Simulation summary

BaSrO2 (R-3m) | DD-r²SCANH with spin-orbit coupling | calculated energy gap 5.07 eV
CsSnIO6 (P312) | r²SCANh | calculated energy gap 4.08 eV
Ru2TaIn (Fm-3m) | HSE06 | calculated energy gap 0.40 eV
Ca23PbW7PoO48 (P1) | r²SCANh | calculated energy gap 2.84 eV
Mg4RuBr4Cl6 (C2/m) | r²SCAN+rVV10 | calculated energy gap 1.75 eV
In2S3 (Cc) | HSE06+D3 | calculated energy gap 2.17 eV [expt.: In2S3 (β, I41/amd): band gap = 2.1 eV (indirect)]
La2CeYTi2O10 (Pmn21) | r²SCAN | calculated energy gap 0.20 eV
schafarzikite (FeSb2O4) | r²SCAN+U | calculated energy gap 1.60 eV
Ba2Sr4Al3Sb3O18 (P-3m1) | HSE06 | calculated energy gap 4.58 eV
In(SeH)Se (Cc) | HSE06 | calculated energy gap 2.17 eV
Sr3SnSeS3 (R3m) | QSGW | calculated energy gap 2.57 eV
Ag3SbSe2S2 (C2) | DD-RSH-CAM with spin-orbit coupling | calculated energy gap 1.23 eV
CuGaSiTe2Se2 (C2) | HSE06 | calculated energy gap 1.91 eV
PbLa3Mo6O24 (P1) | r²SCANh | calculated energy gap 1.98 eV
GeTa4Te4 (Pbam) | HSE06 | calculated energy gap 0.00 eV
CrSn2O4(PO4)2 (Pbcn) | HSE06 | calculated energy gap 3.56 eV
KRaZrSbO6 (P4/nmm) | r²SCAN | calculated energy gap 3.74 eV
X2-Sc2SiO5 (C2/c) | HSE06 | calculated energy gap 6.43 eV
AgSO4 (silver(II) sulfate) (Pnma) | HSE06 | calculated energy gap 1.77 eV
GeSiB5 (C2) | r²SCAN | calculated energy gap 1.46 eV
Y15CuTi15MoO56 (C2) | HSE06 | calculated energy gap 1.75 eV
KCuP2S6 (I4/mcm) | r²SCAN | calculated energy gap 1.31 eV
Be5O4Te (P-42_1m) | HSEsol | calculated energy gap 2.13 eV
Ba4CuAgBi2 (P4/mmm) | HSE06 | calculated energy gap 0.32 eV